| compound | symmetry | system | functional | lowest zone-centre optic mode frequency (negative when imaginary) [cm-1] |
|---|---|---|---|---|
| GaLiSSe | I2₁2₁2₁ | -3% biaxial strain in the (010) plane, other dimensions held | DFT-HSE06 | 89.05 |